magnesium mercury cadmium telluride (MgHg2CdTe4) (I-42m), temperature: 300, grain: 20, mass of: Hg, mass: 112.4 by Boltzmann equation in r²SCAN, with Hg's mass set to 112.4 → off-diagonal share of the phonon thermal conductivity at 300 K from r2SCAN Boltzmann transport with one atomic species assigned a different mass 8.91 %, 4-phonon to total scattering rate ratio τ_4ph⁻¹/τ_tot⁻¹ for heat-carrying modes with one element's mass rescaled (phonon BTE, r2SCAN, 300 K) 34.6 %, phonon mean free path at 50% cumulative lattice thermal conductivity at 300 K (BTE, r2SCAN, one element's mass changed) 31.1 nm, lattice thermal conductivity along the a axis at 300 K from the Boltzmann transport equation in r2SCAN with the atomic mass of one element changed 1.11 W/mK, phonon thermal conductivity along the b axis at T = 300 K from r²SCAN Boltzmann transport calculations with the mass of one atomic species modified 1.11 W/mK, r²SCAN Boltzmann transport lattice thermal conductivity κ_lat along c at 300 K with an artificial mass for one element 0.97 W/mK
barium silver oxide (BaAgO2) (P4/mmm) by GGA-PBEsol → atomic volume 16 Å^3/atom
Ga2GeO5 (Pnnm) by r²SCAN+rVV10 → net magnetization 0.0 μB/atom
ScB3O6 (C2) by r2SCAN meta-GGA → bulk modulus 80 GPa